According to DFT (r2SCAN), (100) cleavage through a layer of substitutional Cr on Mo sites in molybdenum (Mo) (space group #229) (2.52 Cr atoms/nm² (1 per 4 primitive surface cells), charge-neutral supercell, cleaved between atomic layers 1.58 Å apart) (remark: not checked against measurements; r2SCAN probably overstates the clean faces' magnetism) has a relaxed cleavage energy (sum over both faces) of 6.41 J/m2.

According to DFT (r2SCAN), (111) cleavage through a layer of substitutional Be on Ir sites in iridium (Ir) (space group #225) (3.91 Be atoms/nm² (1 per 4 primitive surface cells), charge-neutral supercell, cleaved between atomic layers 2.22 Å apart) (remark: not checked against measurements) has a relaxed cleavage energy (sum over both faces) of 5.16 J/m2.

At the DFT (r2SCAN) level, cleavage on the (10-10) plane of IrAl3 (space group P63/mmc) (Na3As-type structure, a cut that shares one atomic plane's atoms between the two sides, with Al outermost on both sides) (remark: not checked against measurements) shows a relaxed work of separation W_sep in the 1×1 surface cell (both surfaces combined) of 2.56 J/m2.

According to PBEsol on rescaled r2SCAN geometries, brittle cleavage parallel to the (101̄4) crystallographic plane of aluminum oxide (Al₂O₃) (space group #167) (corundum-type structure, a cut that shares one atomic plane's atoms between the two sides, with O outermost on both sides) (remark: not checked against measurements) has a relaxed work of separation W_sep in the 1×1 surface cell (both surfaces combined) of 4.49 J/m2.